crystal, symmetry, system, theory, remark, result
Y3ScIr4, P4/mmm, "(110) surface, 4.6 Å film", HSE06, doubtful, N(E) within ~0.2 eV of E_F 0.363 states/eV per atom
Mo3CoNi2Si3, Imm2, "(100) surface, 3.7 Å film", PBEsol, -, N(E) within ~0.2 eV of E_F 1.006 states/eV per atom
Ni2Cu intermetallic, "C2/c, No. 15", "(0 0 1) surface plane, film 10.1 angstroms in thickness", PBEsol, -, N(E) within ~0.2 eV of E_F 1.661 states/eV per atom; DOS spin polarization near E_F -74.74 %; largest atomic spin magnetic moment 0.563 μ_B
ZnBi2O6, P-31m, -, PBEsol, -, N(E) within ~0.2 eV of E_F 0.361 states/eV per atom
Ru3RhPt2 intermetallic, "P3m1, No. 156", "(11-20) surface plane, film 4.1 angstroms in thickness", r2SCAN, doubtful, N(E) within ~0.2 eV of E_F 1.526 states/eV per atom
La2PdGa10 intermetallic, "I4/mmm, No. 139", "(1 0 1) surface plane, film 12.9 angstroms in thickness", HSE06, -, N(E) within ~0.2 eV of E_F 0.262 states/eV per atom
palladium silver gallium fluoride (PdAg2GaF6), "P-1, No. 2", -, r2SCAN, -, N(E) within ~0.2 eV of E_F 0.474 states/eV per atom
zirconium vanadium carbide (ZrV3C4), "R-3m, No. 166", -, r2SCAN+SOC, -, N(E) within ~0.2 eV of E_F 0.479 states/eV per atom
Fe3Ga2 intermetallic, "R-3m, No. 166", "(11-20) surface plane, film 8.1 angstroms in thickness", PBEsol, -, N(E) within ~0.2 eV of E_F 0.867 states/eV per atom; DOS spin polarization near E_F -43.61 %; largest atomic spin magnetic moment 2.489 μ_B
barium nickel silicide (BaNiSi), "P4/nmm, No. 129", "(1 0 0) surface plane, film 6.0 angstroms in thickness", r2SCAN, -, N(E) within ~0.2 eV of E_F 0.659 states/eV per atom
PtCu2, P-3m1, "(11-20) surface, 8.0 Å film", EV93, -, N(E) within ~0.2 eV of E_F 0.595 states/eV per atom
Sc2RuZn2, I4/mmm, -, HISS, doubtful, N(E) within ~0.2 eV of E_F 0.223 states/eV per atom
Sc2Au3Ag intermetallic, "P4mm, No. 99", "(1 1 0) surface plane, film 5.0 angstroms in thickness", PBEsol, -, N(E) within ~0.2 eV of E_F 0.853 states/eV per atom
Sc2HfPd3Ge3, Amm2, "(010) surface, 5.8 Å film", HSE06, -, N(E) within ~0.2 eV of E_F 0.454 states/eV per atom
scandium platinum selenide (Sc6PtSe2), "P-62m, No. 189", -, r2SCAN, -, N(E) within ~0.2 eV of E_F 1.067 states/eV per atom
Cu, "R-3m, No. 166", "(0001) surface plane, film 12.4 angstroms in thickness", PBEsol, -, N(E) within ~0.2 eV of E_F 0.324 states/eV per atom